Calculated properties

At the DFT (LDA) level, In3Sc2Te6Y [C2/m, #12] (remark: doubtful: it includes the strain energy of another functional's geometry) shows a formation enthalpy of -0.84 eV/atom.

At the PET-OMat-S (machine-learned potential) level, Br2Cl4Cs2Mo [I4/mmm, #139] shows a formation enthalpy of -1.54 eV/atom.

At the DFT-HSE06 level, Li2NaSe9 [Imm2, #44] shows a formation enthalpy of -0.39 eV/atom.

At the r2SCAN+D3(BJ)-ATM+SOC level, SbTe2 [C2/m, #12] (remark: doubtful: it includes the strain energy of another functional's geometry) shows a formation enthalpy of -0.07 eV/atom.

At the DFT-HSE06 level, Al5CoNbTi [P4/mmm, #123] (remark: doubtful: it includes the strain energy of another functional's geometry) shows a formation enthalpy of -0.23 eV/atom.

According to DFT-PBEsol, AuIn2SnBi [P3m1] has a formation enthalpy of -0.04 eV/atom.

At the DFT-r2SCAN level, Ba2Zn2BiSbF2 [P4mm] shows a formation enthalpy of -1.95 eV/atom.

At the DFT-PBEsol level, Ca2S4Si [Ama2, #40] shows a formation enthalpy of -1.57 eV/atom.